With rev-vdW-DF2//r2SCAN+rVV10, we obtain for the etch step (*Ge)SiCl3 + Cl(g) → *Ge• + SiCl4(g) (Cl• breaking the last Si-Ge back bond, from the Si side; once the site has reacted with 2 Cl2; Ge in place of three of the site's Si neighbours) on Si(100)-(2×1), with one Cl on each dimer atom (1.18 nm² cell) (remark: not checked against measurements; includes the strain of a crowded layer; other bonds change too) a desorption energy of the gaseous reaction product of 0.30 eV. Calculations on the aqueous reaction HF + P(O)(OH)2(OB(OH)2) → H3PO4 + BF(OH)2 (undissociated molecules at 1 mol/L in pure water, no explicit solvent) with PBE0-D3(BJ)/SMD//B3LYP-D4 (remark: ωB97M-V favors borates' fluorination far too much, to judge by measurements; the continuum hydrates HF too weakly) yield a free-energy change ΔG from reactants to products at 25 °C of -31.7 kJ mol⁻¹. With ωB97M(2)//PBE0-D3(BJ), we obtain for the gas-phase reaction SnMe3(NHEt) → SnMe3(NH2) + C2H4 (remark: not checked against measurements) a ΔrH(298 K) of 64.3 kJ mol⁻¹. With DFT-HSE06, we obtain for Y5Ge3 in #193 (r2SCAN structure) a G/A (ballistic) across (0001) of 0.200 ×10¹⁵ S/m², a G/A (ballistic) across (10-10) of 0.149 ×10¹⁵ S/m², a G/A (ballistic) across (11-20) of 0.149 ×10¹⁵ S/m² and a G/A (ballistic) across (10-11) of 0.188 ×10¹⁵ S/m². Calculations on LaNiIn4 in #63 (r2SCAN structure, axes a < c < b) with r2SCAN+SOC yield a ⟨v_F⟩ of 6.65 ×10⁵ m/s. With HSE06 on r2SCAN geometries, we obtain for an O atom (bonded to 2 In and 1 Ga; 3.71 Å from the defect) at interstitial H (charge -1; as a hydroxyl; nearest metals Zn at 2.5 Å, Zn at 2.6 Å, In at 2.7 Å, In at 2.9 Å and Zn at 2.9 Å) in amorphous In-Ga-Zn oxide (In:Ga:Zn = 2:1:3) (remark: such values missed their lab check; a learned potential made the glass; it may ionize in a larger cell; metals trap two of the electrons, and in HSE06 such forms are almost never as stable as charge +1) a NQCC C_Q for ¹⁷O of 4.40 MHz. Calculations on the reaction of NbCl5 with N2H4 to form Nb(NH2NH)Cl4 and HCl in the gas phase with ωB97M-V//ωB97X-D3(BJ) (remark: this method missed its lab check on activation energies) yield a ΔH_TS (298 K, singlet, step 2 of 2, vs. separated reactants) of -27.3 kJ mol⁻¹. With optB88-vdW//rev-vdW-DF2, we obtain for the surface reaction SiClI(a) → SiCl(a) + I(a) on the Si termination of TiSi(210) (unit cell axes b < c < a) (remark: the same calculation in rev-vdW-DF2 missed its lab check) an activation energy from the adsorbed reactant of 0.09 eV. Calculations on gaseous SiMe2(NMe2)2 (name: bis(dimethylamino)dimethylsilane) with ωB97X-D3(BJ) yield a zero-point energy of 6.557 eV. With optB88-vdW//rev-vdW-DF2, we obtain for the bond-breaking step that turns adsorbed CH3N(C)CH2CH2N(C)CH3 into adsorbed CH3N(C)CH2CH2N(C)CH2 plus hydrogen adatom on Al/Co-terminated CoAl(110) (remark: not checked against measurements) a reaction energy relative to isolated adsorbed species, without coadsorbate interactions of 0.45 eV. With harmonic transition-state theory on r2SCAN+rVV10//rev-vdW-DF2, we obtain for the reaction Ir(CH2CHCH2)(CO)3* + O* → Ir(CH2CHCH)(CO)3* + OH* on the Ir(211) surface (remark: the same calculation in rev-vdW-DF2 missed its lab check on barriers; the barrier may be far too high, as the path may not begin at the reactant's lowest pose; further bonds break past the saddle) a log₁₀(k_1/s⁻¹), forward step, per site with θ = 1 for each adsorbed reactant, T = 200 °C of -6.3, a log₁₀(k_1/s⁻¹), forward step, per site with θ = 1 for each adsorbed reactant, T = 300 °C of -2.9, a log₁₀(k_1/s⁻¹), forward step, per site with θ = 1 for each adsorbed reactant, T = 400 °C of -0.5 and a log₁₀(k_−1/s⁻¹), reverse step, per site with θ = 1 for each reacting adsorbate, T = 300 °C of -9.4. With DFT-HSE06, we obtain for F at an interstitial site in A-lanthanum sesquioxide (remark: a lower state may be missing; a charge may not be stable; the guest may have taken a host atom's site; this method missed its lab check) a maximum stable charge state, q_max of 3 e. Calculations on O3 adsorbed on fluorinated bixbyite In2O3(111), with 3.4 bridging F per nm² (coverage 0.56 per nm², intact) with rev-vdW-DF2//r2SCAN+rVV10 (remark: not checked against measurements) yield an adsorbate binding energy E_b (more negative = stronger binding) of -0.63 eV. Calculations on gaseous Ti(OEt)⁻ (anion of: ethoxotitanium) with ωB97M-V//ωB97X-D3(BJ) yield a ground-state spin multiplicity (2S + 1) of 3. Calculations on the reaction O-H* + HfI4 → O-HfI3* + HI on amorphous Al2O3 surface bearing 7.2 OH groups per nm² (1.11 nm² cell, gas at 10 Pa) with transition-state theory on ωB97M-V//r2SCAN+rVV10 (remark: r2SCAN+rVV10 missed its lab check on sticking probabilities; a higher saddle may lie on the way; a lower path may exist; one patch of a glass that a learned potential made; other bonds change too; the slab has a lower form) yield a log10(k_−1/s⁻¹) for the reverse step at 250 °C of 11.0 and a base-10 logarithm of the reactive sticking coefficient, 250 °C of 0.0. Calculations on a cell of 16 MgO formula units in the NaCl structure with 4 Be substituting for Mg (one quasi-random cell, (001) film at +1% biaxial strain, space group P1) with DFT (LDA) (remark: not checked against measurements) yield a calculated electronic band gap of 4.77 eV.